Simulation summary

Q: What does DFT-r2SCAN give for an O vacancy with added 2 F near the interface of Al2O3 on Ge(001) (0.4 Å into the amorphous Al2O3 from interface 1, the upper (001) face of Ge against Al2O3) (remark: one site in one model; not checked against measurements)?
A: The binding energy (positive if bound) relative to 2 separate atoms of interstitial F 5.1 Å into the amorphous Al2O3 (Fermi level at the VBM of Ge) is 1.69 eV, the binding energy (positive if bound) relative to 2 separate atoms of interstitial F 5.1 Å into the amorphous Al2O3 (Fermi level at mid-gap of Ge) is 1.43 eV and the binding energy (positive if bound) relative to 2 separate atoms of interstitial F 5.1 Å into the amorphous Al2O3 (Fermi level at the CBM of Ge) is 1.16 eV.